DFT results

PBEsol + Kubo-Greenwood predicts that anti-site disordering in nickel monoaluminide (NiAl) in Pm3̄m (long-range order parameter 0.75, where 1 is ordered and 0 random, atoms at rest, averaged over directions) (remark: not checked against measurements) has a residual resistivity of 36.3 μΩ cm.
LDA + Kubo-Greenwood on PBEsol geometries gives anti-site disordering in intermetallic Al₃Ni in Pnma (long-range order parameter 0.00, where 1 is ordered and 0 random, atoms at rest, averaged over directions) (remark: not checked against measurements; the lattice partly rebuilt itself on relaxing; a cell changed shape, which a film might not allow) a residual resistivity of 77.2 μΩ cm.
LDA + Kubo-Greenwood on PBEsol geometries predicts that Rh₈₀P₂₀ in amorphous form (melt-quenched, atoms at rest) (remark: the same calculation in r2SCAN missed its lab check on glasses; a learned potential made the glass) has a residual resistivity of 95.7 μΩ cm.
PBEsol + Kubo-Greenwood gives anti-site disordering in nickel monosilicide (NiSi) in Pnma (long-range order parameter 0.50, where 1 is ordered and 0 random, atoms at rest, averaged over directions) (remark: not checked against measurements; the lattice partly rebuilt itself on relaxing; a cell changed shape, which a film might not allow) a residual resistivity of 153 μΩ cm.
LDA + Kubo-Greenwood on PBEsol geometries predicts that randomly placed Al atoms on Rh sites in Rh in Fm-3m (12.0 per 100 lattice sites, atoms at rest, averaged over directions) (remark: not checked against measurements) has a residual resistivity of 41.9 μΩ cm and a residual resistivity per defect concentration of 3.5 μΩ cm per % of sites.
LDA + Kubo-Greenwood on PBEsol geometries predicts that B randomly substituted for Si in tungsten disilicide (WSi₂) in I4/mmm (12.2 per 100 lattice sites, or 18% of the Si sites, atoms at rest, averaged over directions) (remark: not checked against measurements; the extrapolation to zero broadening is over 20% unsure; the host has few or slow carriers, so it may be off severalfold) has a residual resistivity of 43.6 μΩ cm and a residual resistivity per defect concentration of 3.6 μΩ cm per % of sites.
r2SCAN + Kubo-Greenwood on PBEsol geometries predicts that anti-site disordering in intermetallic Mo₃Al in Pm3̄n (long-range order parameter 0.75, where 1 is ordered and 0 random, atoms at rest, averaged over directions) (remark: not checked against measurements) has a residual resistivity of 118 μΩ cm.
r2SCAN + Kubo-Greenwood on PBEsol geometries predicts that randomly placed P atoms on Ta sites in Ta in Im-3m (3.0 per 100 lattice sites, atoms at rest, averaged over directions) (remark: not checked against measurements) has a residual resistivity of 20.2 μΩ cm and a residual resistivity per defect concentration of 6.7 μΩ cm per % of sites.
LDA + Kubo-Greenwood on PBEsol geometries gives randomly placed Al vacancies in Ni2Al3 in P-3m1 (6.0 per 100 lattice sites, or 10% of the Al sites, atoms at rest, averaged over directions) (remark: not checked against measurements) a residual resistivity of 52.2 μΩ cm and a residual resistivity per defect concentration of 8.7 μΩ cm per % of sites.
PBEsol + Kubo-Greenwood gives randomly placed Al atoms on W sites in W2N in I41/amd (12.0 per 100 lattice sites, or 18% of the W sites, atoms at rest, averaged over directions) (remark: not checked against measurements) a residual resistivity of 134 μΩ cm and a residual resistivity per defect concentration of 11 μΩ cm per % of sites.
PBEsol + Kubo-Greenwood predicts that C randomly substituted for N in ditantalum nitride (Ta₂N) in P3̄m1 (12.1 per 100 lattice sites, or 36% of the N sites, atoms at rest, averaged over directions) (remark: not checked against measurements; the extrapolation to zero broadening is over 20% unsure; may be somewhat high, as the method gives the perfect crystal a resistivity too) has a residual resistivity of 5.4 μΩ cm and a residual resistivity per defect concentration of 0.45 μΩ cm per % of sites.
LDA + Kubo-Greenwood on PBEsol geometries gives randomly placed Ta atoms on Si sites in Ta2Si in I4/mcm (6.2 per 100 lattice sites, or 19% of the Si sites, atoms at rest, averaged over directions) (remark: not checked against measurements; spin-orbit coupling, which is left out, would probably raise it; many defects may have changed form on relaxing) a residual resistivity of 127 μΩ cm and a residual resistivity per defect concentration of 21 μΩ cm per % of sites.
PBEsol + Kubo-Greenwood predicts that Al randomly substituted for Cu in copper (Cu) in Fm3̄m (2.9 per 100 lattice sites, atoms at rest, averaged over directions) (remark: not checked against measurements) has a residual resistivity of 2.7 μΩ cm and a residual resistivity per defect concentration of 0.94 μΩ cm per % of sites.
PBEsol + Kubo-Greenwood predicts that random vacancies on the Si sublattice of niobium disilicide (NbSi₂) in P6₂22 (5.8 per 100 lattice sites, or 9% of the Si sites, atoms at rest, averaged over directions) (remark: not checked against measurements) has a residual resistivity of 174 μΩ cm and a residual resistivity per defect concentration of 30 μΩ cm per % of sites.
PBEsol + Kubo-Greenwood gives a random distribution of interstitial oxygen in titanium disilicide (TiSi₂) in Cmcm (12.1 per 100 lattice sites, atoms at rest, averaged over directions) (remark: not checked against measurements; a cell changed shape, which a film might not allow) a residual resistivity of 165 μΩ cm and a residual resistivity per defect concentration of 14 μΩ cm per % of sites.
r2SCAN + Kubo-Greenwood on PBEsol geometries gives Cu₅₀Si₅₀ in amorphous form (melt-quenched, atoms at rest) (remark: this method missed its lab check on glasses; a learned potential made the glass) a residual resistivity of 141 μΩ cm.
LDA + Kubo-Greenwood on PBEsol geometries gives randomly placed Si atoms on Co sites in Co in P63/mmc (12.0 per 100 lattice sites, begun with parallel moments, atoms at rest, averaged over directions, two spin channels in parallel) (remark: not checked against measurements; spin mixing could raise it) a residual resistivity of 46.4 μΩ cm and a residual resistivity per defect concentration of 3.9 μΩ cm per % of sites.
PBEsol + Kubo-Greenwood predicts that a random distribution of interstitial oxygen in nickel disilicide (NiSi₂) in Fm3̄m (12.1 per 100 lattice sites, atoms at rest, averaged over directions) (remark: not checked against measurements; many defects may have changed form on relaxing; not fully relaxed) has a residual resistivity of 212 μΩ cm and a residual resistivity per defect concentration of 18 μΩ cm per % of sites.
LDA + Kubo-Greenwood on PBEsol geometries predicts that Cu randomly substituted for Al in intermetallic CuAl in C2/m (12.0 per 100 lattice sites, or 24% of the Al sites, atoms at rest, averaged over directions) (remark: not checked against measurements; a cell changed shape, which a film might not allow) has a residual resistivity of 21.3 μΩ cm and a residual resistivity per defect concentration of 1.8 μΩ cm per % of sites.
PBEsol + Kubo-Greenwood gives H randomly substituted for C in tungsten carbide (WC) in P6̄m2 (11.8 per 100 lattice sites, or 24% of the C sites, atoms at rest, averaged over directions) (remark: not checked against measurements; not fully relaxed) a residual resistivity of 159 μΩ cm and a residual resistivity per defect concentration of 14 μΩ cm per % of sites.
r2SCAN + Kubo-Greenwood on PBEsol geometries predicts that H randomly substituted for N in tantalum mononitride (TaN) in P6̄m2 (11.8 per 100 lattice sites, or 24% of the N sites, atoms at rest, averaged over directions) (remark: not checked against measurements; unreliable and perhaps mostly an artifact, as the method gives even the perfect crystal a sizable resistivity; the host has few or slow carriers, so it may be off severalfold; many defects may have changed form on relaxing; not fully relaxed) has a residual resistivity of 432 μΩ cm and a residual resistivity per defect concentration of 37 μΩ cm per % of sites.
r2SCAN + Kubo-Greenwood on PBEsol geometries predicts that Ir₃₅Al₆₅ in amorphous form (melt-quenched, atoms at rest) (remark: this method missed its lab check on glasses; a learned potential made the glass) has a residual resistivity of 239 μΩ cm.
PBEsol + Kubo-Greenwood predicts that random vacancies on the Si sublattice of dinickel silicide (Ni₂Si) in Pnma (12.0 per 100 lattice sites, or 36% of the Si sites, atoms at rest, averaged over directions) (remark: not checked against measurements; the lattice partly rebuilt itself on relaxing; not fully relaxed) has a residual resistivity of 103 μΩ cm and a residual resistivity per defect concentration of 8.6 μΩ cm per % of sites.
PBEsol + Kubo-Greenwood predicts that Ta randomly substituted for Si in tantalum disilicide (TaSi₂) in P6₂22 (3.2 per 100 lattice sites, or 5% of the Si sites, atoms at rest, averaged over directions) (remark: not checked against measurements) has a residual resistivity of 114 μΩ cm and a residual resistivity per defect concentration of 36 μΩ cm per % of sites.